First-principles data

Crystal; Space group; Case; measured; Method; Remark; Result
Ge2InSbSe5; R3m; -; -; DFT-LDA; -; formation enthalpy -0.28 eV atom⁻¹
KIrS2; P6_3/mmc; -; -; HSE; -; computed smallest valence-to-conduction band gap at the same k-point 2.383 eV
MgZn2F6; P-31m; at 4 gigapascals; -; r²SCAN; -; "lattice parameter a 5.054 Å; unit-cell parameter c 4.353 Å; mass density 4.640 g cm⁻³; average distance from each atom to its closest neighbor 1.993 Å; shortest F–neighbor distance in the first coordination shell 1.988 Å; longest center-to-vertex distance in the F coordination polyhedron 2.012 Å"
NiCo4Pd; P2/m; -; -; HSE; -; computed VBM–CBM gap 0.00 eV
HfSi5C6; R3; +1.5% biaxial strain in the (0001) plane; -; DSH; -; computed smallest valence-to-conduction band gap at the same k-point 3.201 eV
MgTiCuZn; F-43m; -; -; GGA-PBEsol; -; room-temperature resistivity 18.3 μΩ-cm
TiZrInGa; P4mm; -; -; r²SCAN; -; "electronic DOS in a window of about ±0.2 eV centered on the Fermi energy 0.660 states/eV per atom; mean Fermi speed 3.785 10⁵ m/s; Drude plasma energy ħω_p averaged over directions 4.158 eV; intraband plasma frequency ωp (E ∥ ab) 4.747 eV; ħω_p,c 2.605 eV; orientationally averaged ρλ figure of merit 13.63 10⁻¹⁶ Ω m²"
tungstic oxide; P-42_1m; under biaxial strain of -2.25% in the (100) plane, other dimensions fixed; unstrained WO3 (P21/c): smallest direct gap 3.5 eV (direct optical gap, photoelectrochemical); HSE; -; "computed smallest valence-to-conduction band gap at the same k-point 2.976 eV; ΔE vs. the undeformed cell 26.21 meV per atom; half-trace of the in-plane stress tensor (compression negative) 2.089 GPa"
Sc4Ga3N7; R3m; -; -; GGA-PBEsol; -; electron effective mass m* 0.39 m_e
TaAl; Cmmm; -; -; DFT-LDA; -; "electronic DOS in a window of about ±0.2 eV centered on the Fermi energy 0.351 states/eV per atom; mean Fermi speed 5.916 10⁵ m/s"
ordered In0.5Al0.5Se; Cc; -; -; GGA-PBEsol; doubtful: it relaxed to a cell whose proportions differ from the given one's by over 8%; formation enthalpy -0.60 eV atom⁻¹
Ca3BN3; P4/mmm; -; -; r²SCAN; -; formation enthalpy -1.27 eV atom⁻¹
Fr2ZnF5; P4/mmm; uniaxial strain ∥ [110]: -1%; -; r²SCAN; doubtful: the average over energy may be far from the value at the Fermi level itself, and can even change the other way; electronic DOS in a window of about ±0.2 eV centered on the Fermi energy 0.879 states/eV per atom
ordered ZnS0.4Se0.2Te0.4; I-4m2; -; -; GGA-PBEsol; -; elastic-constant Debye temperature TD 270.9 K
LaGeTaO6; P-31c; -; -; evGW@r2SCAN; -; computed smallest valence-to-conduction band gap at the same k-point 6.499 eV
ordered GaP0.75As0.25; R-3m; in the In4P3As lattice; -; GGA-PBEsol; without LO-TO splitting; highest Γ-point phonon frequency 164 cm⁻¹